DFT results

According to PBEsol, KCaHS (space group R3m) has a volume of 23.3 Å³/atom.

At the r2SCAN level, a (101)-oriented BaY2Au2ZnSb4 surface (space group I-42d) (remark: perhaps lowered by a distortion) shows a surface energy of 0.58 J/m2.

According to r2SCAN, LiAlC (space group F-43m) has a net moment of 0.00 μB/atom.

According to r²SCAN, from the optical spectrum, Sn2TaSe2 (space group Fmm2) has a plasma energy of the free electrons of 5.10 eV.

At the phonons at Γ and the response to a field (r²SCAN+rVV10) level, CuAsTeSe (space group Pnma) (temperature: 600, bands: hse06, carriers: holes, doping: 19) shows a static permittivity, as AMSET was given it of 21.8 and a polar phonon's effective energy of 17 meV.

At the Boltzmann equation in PET-MAD, on a structure that the potential relaxed and DFT didn't level, ZnInPSe (space group R3m) (temperature: 300) shows a share of the lattice thermal conductivity that is tunnelling between modes at 300 K by the Boltzmann equation in a learned potential of 0.46 %, a share of the heat-carrying phonons' scattering that is by four-phonon collisions at 300 K by the Boltzmann equation in a learned potential of 18.0 %, a free path beyond which half of the heat is carried at 300 K by the Boltzmann equation in a learned potential of 117.4 nm, a lattice thermal conductivity along a at 300 K by the Boltzmann equation in a learned potential of 15.87 W/(m K), a lattice thermal conductivity along b at 300 K by the Boltzmann equation in a learned potential of 15.87 W/(m K) and a lattice thermal conductivity along c at 300 K by the Boltzmann equation in a learned potential of 13.85 W/(m K).

At the r2SCAN level, MnCo6As4 (space group P-6m2) shows a shear modulus of 66 GPa and a Young's modulus of 175 GPa.

At the r2SCAN level, MgZn2Se3 (space group Cc) shows an electronic permittivity by r2SCAN of 5.56.

According to r2SCAN, ZrZnGa4Al10 (space group P4/mmm) has a density of 4.51 g/cm³, an energy above competing phases of 63 meV/atom, a cohesive energy of 3.48 eV/atom and a states at Fermi level of 0.33 per eV per atom.

According to AMSET without the carriers' screening of phonons (r²SCAN's bands fitted to HSE06's, with spin-orbit coupling), Mo3Sb5Te2 (space group I4/mmm) (temperature: 600, bands: hse06, carriers: holes, doping: 19) has a Seebeck coefficient with 10¹⁹ holes per cm³ at 600 K by AMSET of 406 μV/K, a peak power factor with holes at 600 K by AMSET of 31.4 μW/(cm K²), a peak power factor with holes at 600 K by AMSET along the best axis of 44.9 μW/(cm K²), a ratio of the best axis's peak power factor with holes at 600 K by AMSET to the worst axis's at that doping of 1.8 and a peak figure of merit with holes at 600 K for an assumed lattice of 0.82.

At the r2SCAN level, Tc7Ni (space group Pmmn) (no spin) shows an energy of formation of -0.05 eV/atom.

At the r²SCAN+D4 level, TiBi (space group P4/nmm) shows a calculated band gap of 0.00 eV.

According to r²SCAN, with independent particles, Ir4Ge5Te3 (space group P1) has a film's extinction coefficient k at 193 nm of 2.57, a film's refractive index n at 193 nm of 1.60 and a thickness for an optical density of 3 at 193 nm of 42 nm.

At the r2SCAN level, a (10-11)-oriented ordered HfSe0.25S0.75 surface (space group P-6m2) shows a surface energy of 1.57 J/m2.

At the HSE06 level, Sr4Dy4AgCu2AuTe6Se6 (space group Pm) (remark: 4f levels left out) shows a calculated least direct gap of 1.09 eV.

According to r2SCAN, Mg2CdV2O8 (space group P2_1/c) has a bulk modulus of 76 GPa.